DFT results

With LC-ωPBE-D3(BJ)/SMD//B3LYP-D4, we obtain for the breaking by OH⁻ in the presence of N(CH3)4⁺, in water, of the Si-Si bond of a corner SiH-Si on a ten-atom silicon cage capped with H (a (111)-face cluster model of silicon) (3 more waters included explicitly, 1 mol dm⁻³ etchant with its components already associated, proceeds associatively) (remark: this method missed its lab check; no saddle was found, so a constrained structure stands in for it) a G(TS2) − G(separated reactants) for the Si–Si bond-breaking step at 25 °C of 47.2 kJ/mol. With HSE06 on r²SCAN geometries, we obtain for an O atom (neighbours Ga at 1.87 Å (which has 4 O), Ga at 1.91 Å (4 O), Ga at 1.92 Å (3 O); 3.22 Å from the defect) at an O vacancy (charge 0; the missing O was bonded to 3 Ga; nearest metals Ga at 1.4 Å, Ga at 1.7 Å, Ga at 2.5 Å, Ga at 3.3 Å and Ga at 3.4 Å) in amorphous-phase Ga2O3 (remark: such values missed their lab check; a learned potential made the glass) a C_Q(¹⁷O) of 4.79 MHz and an electric field gradient asymmetry parameter of 0.74. Calculations on (010) cleavage of P (space group No. 64) (orthorhombic black-P structure with a < c < b, separation of the cut planes 3.22 Å) with rev-vdW-DF2 on rescaled r²SCAN+rVV10 geometries (remark: not checked against measurements) yield a relaxed work of separation W_sep in the 1×1 surface cell (both surfaces combined) of 0.497 J/m², an ideal work of separation W_sep to create two unrelaxed surfaces of 0.482 J/m² and a peak traction for rigid separation, estimated at the r2SCAN+rVV10 peak opening of 2.38 GPa. With r²SCAN+rVV10, we obtain for Cl adsorbed on clean Au(100), coverage 3.0 nm⁻² (1.34 nm^2 surface supercell) (remark: this method missed its lab check on level shifts) a φ of 5.84 eV and a Δφ vs. the unmodified surface of 0.71 eV. With optB86b-vdW on r²SCAN geometries, we obtain for substitutional vanadium on the Ta site in TaN (space group No. 189) (most stable of the symmetry-inequivalent sites) (remark: not checked against measurements; may not be converged with the cell's size) a solution energy of V relative to bulk V and bulk Ta of 0.41 eV. Calculations on a Mo atom (bonded to 6 C) of intact adsorbed Mo(CO)6 on HfO2(001) (monoclinic, fluorinated, bridging F: 7.6 nm⁻²) (surface coverage 0.95 nm⁻²) with r²SCAN+rVV10 (remark: one of several forms of this termination; the surface is metastable, as it has a lower form) yield a shortest Mo–C bond length of 2.03 Å, a longest Mo-C bond distance of 2.08 Å and a height relative to the topmost heavy atom of the surface before adsorption of 3.2 Å. With r²SCAN, we obtain for a free-standing 0.87 nm thick (111) film of TiSi2 (space group Fddd) (with a the shortest axis and c the longest, 14 atomic layers, both faces Si-terminated and cut 0.28 Å above the next Si layer, with 4.4 O atoms/nm² adsorbed in an ordered layer on the top face, 300 K, current along [10-1]) (remark: not checked against measurements; partly reconstructed from the ideal cut) a ballistic electrical conductance per unit transverse length of 3.96 G₀/nm, a ballistic conductance per unit cross-sectional area of 0.354 ×10¹⁵ S/m², a ratio of ballistic conductance per cross-sectional area to that of the bulk of 0.607 and a bulk-normalized conductivity (CRTA, same τ as bulk) of 0.284. With HSE06 on r²SCAN geometries, we obtain for an O atom (bonded to 4 In at 2.11 to 2.27 Å) in amorphous indium-zinc oxide (1:1 In:Zn) (quenched sample no. 7, free of defects) (remark: such values missed their lab check; a learned potential made the glass; the sign means little, as η is near 1) a C_Q(¹⁷O) of 1.56 MHz. With harmonic transition-state theory on RPBE//rev-vdW-DF2, we obtain for the reaction cyclo[CH2CH2CH2CH2CH]* → cyclo[CH2CH2CH2CHCH]* + H* on Mo/Si-terminated tetragonal MoSi2(110) (remark: only an estimate, as no saddle converged) a lg(k_fwd/s⁻¹) at 200 °C of 6.8, a lg(k_fwd/s⁻¹) at 300 °C of 7.9, a lg(k_fwd/s⁻¹) at 400 °C of 8.6 and a log10 of the reverse reaction rate per site in s⁻¹ at unit coverages and 300 °C of 9.7. Calculations on an O atom (bonded to 3 Al at 1.73 to 1.94 Å; 1.9 Å from the defect's centre; 4.2 Å into the amorphous Al2O3 from the interface at the Ga face (0001) of Al0.25Ga0.75N) at an O vacancy (charge 0; 2.7 Å into the amorphous Al2O3 from the interface at the Ga face (0001) of Al0.25Ga0.75N) in a stack of Al2O3 on Al0.25Ga0.75N(0001) with HSE06 ΔSCF (remark: atoms' shifts narrowly missed their lab check; one small model of the interface; the glass has partly ordered; atoms move off their sites) yield an O 1s XPS peak shift toward higher binding energy from the average position inside the amorphous Al2O3 before the defect is introduced of -0.59 eV. Calculations on the aqueous conversion of [Mo(C6H4O2)(H2O)4]⁺ (octahedral, quartet, ligand bound by 2 phenolic O) to [Mo(C6H5O2)(OH)(H2O)4]⁺ (octahedral, quartet, ligand bound by 1 phenolic O, protonated at phenolic O) (balanced by liquid water; ligand, in any protonation state: catecholate) with r²SCAN-D4/SMD//B3LYP-D4 with no outer waters (remark: not checked against measurements; a structure keeps a stray imaginary mode) yield a standard Gibbs energy change (ΔG°, 25 °C) of 25.0 kJ/mol. Calculations on the polar Pca2₁ phase of ZrO2 with 3.12 cat.% Zn and 3.12 cat.% W (at zero stress, one Zr30ZnWO64 SQS realization, spatially uniform switching, roles of polar and spacer layers exchanged) with HSE06 on r²SCAN+rVV10 geometries (remark: the band's highest image may be no saddle; another path to the same state is lower) yield a calculated VBM–CBM gap (at the transition state) of 4.4 eV. With r²SCAN+rVV10 with HSE06 band edges, we obtain for substitutional Pb on the Sb site in orthorhombic Sb2S3 (Wyckoff 4c, CN = 6 (S), d_avg = 2.84 Å, μi = μi(elemental phase)) (remark: not checked against measurements) an energy of defect formation with the Fermi level at the gap centre of -0.62 eV and a thermodynamically stable charge state at EF = E_VBM + Eg/2 of -1 e. Calculations on one B atom on free-standing monolayer H-phase MoS2 with the closest cross-face pair of S vacancies (at the transition state for permeation) with r²SCAN+rVV10 (remark: bonds of the sheet break open) yield a total spin magnetic moment of 1 μ_B. Calculations on He interstitial at the Lomer dislocation in Si (space group No. 227) (Burgers vector 1/2⟨110⟩, line along ⟨110⟩, glide plane (001), core structure: 5/7 ring, one defect per 15.4 Å of line) with HSE06 on r²SCAN geometries (remark: not checked against measurements; the crystal between the cell's cores is strongly sheared) yield an equilibrium charge state q at the dislocation core for EF = E_VBM + Eg/2 of 0.00 e and a most stable charge state in the bulk with the Fermi level at mid-gap of 0.00 e. With HSE06 on r²SCAN+rVV10 geometries, we obtain for (Al_Mg)_2(N_O)_2 in rock-salt MgO, 16-f.u. cell (lowest arrangement found, stress-free, space group Fmmm) (remark: not checked against measurements) a calculated VBM–CBM gap of 5.3 eV. With GGA-PBEsol, we obtain for gallium as a solute on the (110) face of Mo (space group No. 229) (Ga adatom at the step of unreconstructed vicinal (5 4 -1), 11.5 Å wide terraces, one Ga every 8.1 Å along the [1-11] step direction) (remark: converged only to about 0.04 eV) a work-function shift Δφ with respect to the clean surface of 0.05 eV. With harmonic transition-state theory on r²SCAN+rVV10//rev-vdW-DF2, we obtain for Ni(CH2CHCH2)2* dissociation to Ni(CH2CHCH2)* and CH2CHCH2* on the mixed Ni/Si termination of NiSi(010) (b < a < c setting) (remark: the same calculation in rev-vdW-DF2 missed its lab check on barriers) a lg(k_fwd/s⁻¹) at 200 °C of 8.0, a lg(k_fwd/s⁻¹) at 300 °C of 9.1, a lg(k_fwd/s⁻¹) at 400 °C of 9.9, a log10 of the reverse reaction rate per site in s⁻¹ at unit coverages and 300 °C of -1.8 and a log₁₀ of the surface reaction probability per collision from the gas phase at 300 °C of 0.0. With GGA-PBEsol, we obtain for the band of the bend of SH bonded to Ge (one mode per cell) at the reacting site after the step S-H* + MoO2Cl2 → S-MoO2Cl* + HCl on Ge(100)-(2×1), with one SH and one H on each dimer, and every SH on the same side of the row (1.3 nm² cell) (remark: the product may have lower forms) an ω_harm of 719 cm-1. Calculations on the W(110) surface reaction step Zn(C2H5)2(s) + WO2Cl2(s) → Zn(C2H5)2Cl(s) + WO2Cl(s), with (s) denoting an adsorbed surface species with RPBE//rev-vdW-DF2 (remark: this method puts whole depositions too far uphill; a pose with a barely broken bond is lower; a bond is so stretched that an adsorbate may be little more than its pieces) yield a surface reaction energy ΔE, each adsorbate in its own cell of 0.45 eV. Calculations on an O atom (bonded to 1 In and 2 Ga; to 2 Ga and 1 Zn without the defect; 2.61 Å from the defect) at an O vacancy holding two H (charge 0; as two H on metals; the missing O was bonded to 2 In, 1 Ga and 1 Zn; nearest metals In at 2.0 Å, Ga at 2.3 Å, Zn at 2.6 Å, In at 2.6 Å and Zn at 3.5 Å) in a-InGaZnO4 (low density, 4.75 g/cc) with LAK on r²SCAN geometries (remark: such values missed their lab check; a learned potential made the glass; includes a lasting rearrangement of the glass) yield a C_Q(¹⁷O) of 4.86 MHz. Calculations on the reaction CHCHCCHCHC* → CHCHCCH* + CHC* on Rh(100) with harmonic transition-state theory on optB88-vdW//rev-vdW-DF2 (remark: the same calculation in rev-vdW-DF2 missed its lab check on barriers) yield a lg(k_fwd/s⁻¹) at 200 °C of 2.1, a lg(k_fwd/s⁻¹) at 300 °C of 4.0, a lg(k_fwd/s⁻¹) at 400 °C of 5.4 and a log10 of the reverse reaction rate per site in s⁻¹ at unit coverages and 300 °C of 1.7. Calculations on the ligand transfer F* + SnCl4 → Cl* + SnFCl3, which hands Cl to a top Al atom (originally bonded to 6 F) on α-AlF3(01-12) at the hexacoordinated surface site (1.92 nm^2 surface supercell) with r²SCAN+rVV10 (remark: this method missed its lab check on barriers; a higher saddle may lie on the way; a lower path may exist; the saddle may be that of another motion) yield an activation barrier relative to the adsorbed state of 1.34 eV, an energy of the transition state relative to the isolated reactants of -0.15 eV, a reverse barrier from the adsorbed products of 1.22 eV and an Ea,overall (largest rise from any state to a later one, incl. desorption) of 2.17 eV. Calculations on one Zr atom on free-standing pristine monolayer InSe (where it lands) with r²SCAN+rVV10 yield a Zr Bader charge of 0.98 e and a r_min(Zr–Se) of 2.74 Å.